{"compound": "orthorhombic Ni₅Al (001)", "space_group": "Pmmn", "system": "9.9 Å film", "method": "DFT (r2SCAN)", "average nearest-neighbor distance [angstrom]": 2.400, "film thickness t from the outermost nuclear positions [angstrom]": 8.479, "shortest nearest-neighbor distance [angstrom]": 2.338}
{"compound": "trigonal SrLa₂ (101̄1)", "space_group": "P3̄m1", "system": "12.4 Å film", "method": "DFT (r2SCAN)", "average nearest-neighbor distance [angstrom]": 3.669, "film thickness t from the outermost nuclear positions [angstrom]": 10.60, "shortest nearest-neighbor distance [angstrom]": 3.525}
{"compound": "Ti5TaCo6", "space_group": "Cmmm", "system": "(010) surface, 12.5 Å film", "method": "DFT (r2SCAN)", "remark": "doubtful", "average nearest-neighbor distance [angstrom]": 2.532, "film thickness t from the outermost nuclear positions [angstrom]": 10.74, "shortest nearest-neighbor distance [angstrom]": 2.403}
{"compound": "orthorhombic Sc₅Si₂Te₂ (001)", "space_group": "Cmce", "system": "10.8 Å film", "method": "DFT (r2SCAN)", "average nearest-neighbor distance [angstrom]": 2.726, "film thickness t from the outermost nuclear positions [angstrom]": 9.422, "shortest nearest-neighbor distance [angstrom]": 2.484}
{"compound": "monoclinic WSnS₄", "space_group": "C2/m", "system": "2D form, 4 layers", "method": "r2SCAN+D3(BJ)", "average nearest-neighbor distance [angstrom]": 2.440, "thickness t measured between outermost atomic centres [angstrom]": 21.00, "mean interlayer spacing ⟨d⟩ [angstrom]": 5.971}
{"compound": "trigonal CrMo₃C₂N₂ (112̄0)", "space_group": "P3m1", "system": "7.0 Å film", "method": "DFT (r2SCAN)", "remark": "doubtful", "average nearest-neighbor distance [angstrom]": 2.034, "film thickness t from the outermost nuclear positions [angstrom]": 5.654, "shortest nearest-neighbor distance [angstrom]": 1.912}
{"compound": "YScGa", "system": "thin film exposing the (100) face, about 8 Å thick (on the ordered crystal's own axes), with In for the outermost Ga", "method": "DFT (PBEsol)", "average nearest-neighbor distance [angstrom]": 2.898, "thickness t measured between outermost atomic centres [angstrom]": 7.406, "nearest-neighbor distance between a substituted site and the rest of the film [angstrom]": 2.902}
{"compound": "TiTaCu", "space_group": "P4/nmm", "system": "(100) surface, 4.8 Å film", "method": "DFT (r2SCAN)", "average nearest-neighbor distance [angstrom]": 2.604, "film thickness t from the outermost nuclear positions [angstrom]": 2.924, "shortest nearest-neighbor distance [angstrom]": 2.512}
{"compound": "trirutile Li₂GeF₆ (101)", "system": "8.1 Å film", "method": "hybrid DFT (HSE06)", "average nearest-neighbor distance [angstrom]": 1.825, "film thickness t from the outermost nuclear positions [angstrom]": 6.814, "shortest nearest-neighbor distance [angstrom]": 1.775}
{"compound": "rhombohedral OsTlO₃ (112̄0)", "space_group": "R3̄", "system": "5.4 Å film", "method": "DFT (PBEsol)", "average nearest-neighbor distance [angstrom]": 1.970, "film thickness t from the outermost nuclear positions [angstrom]": 4.557, "shortest nearest-neighbor distance [angstrom]": 1.759}
{"compound": "TaTi2O6", "space_group": "P-31m", "system": "(11-20) surface, 9.9 Å film", "method": "DFT (r2SCAN)", "average nearest-neighbor distance [angstrom]": 1.886, "film thickness t from the outermost nuclear positions [angstrom]": 9.427, "shortest nearest-neighbor distance [angstrom]": 1.822}
{"compound": "tetragonal HfZr₃N₄ (110)", "space_group": "P4/mmm", "system": "9.1 Å film", "method": "DFT (r2SCAN)", "average nearest-neighbor distance [angstrom]": 2.205, "film thickness t from the outermost nuclear positions [angstrom]": 7.047, "shortest nearest-neighbor distance [angstrom]": 2.099}
{"compound": "L12 Ni₃Ge (311)", "system": "5.3 Å film", "method": "DFT (r2SCAN)", "average nearest-neighbor distance [angstrom]": 2.374, "film thickness t from the outermost nuclear positions [angstrom]": 4.149, "shortest nearest-neighbor distance [angstrom]": 2.354}
{"compound": "Gd2Ge2O7", "space_group": "C2/m", "system": "(110) surface, 5.5 Å film", "method": "DFT (PBEsol)", "average nearest-neighbor distance [angstrom]": 1.835, "film thickness t from the outermost nuclear positions [angstrom]": 4.358, "shortest nearest-neighbor distance [angstrom]": 1.737}
{"compound": "trigonal Nb₃CrAl₂C₂ (112̄0)", "space_group": "P3m1", "system": "4.6 Å film", "method": "DFT (PBEsol)", "average nearest-neighbor distance [angstrom]": 2.182, "film thickness t from the outermost nuclear positions [angstrom]": 3.010, "shortest nearest-neighbor distance [angstrom]": 1.928}
{"compound": "tetragonal RhPdZnAl (110)", "space_group": "P4mm", "system": "4.3 Å film", "method": "DFT (r2SCAN)", "average nearest-neighbor distance [angstrom]": 2.533, "film thickness t from the outermost nuclear positions [angstrom]": 2.272, "shortest nearest-neighbor distance [angstrom]": 2.478}